Simulation summary

Q: What does DFT-r2SCAN give for trigonal Ba3FeBi2O9 (P-3m1)?
A: The density of states N(E) averaged over approximately E_F ± 0.4 eV is 0.087 states/eV per atom, the spin polarization P close to the Fermi level is -23.60 % and the maximum atom-resolved spin moment is 3.872 μB.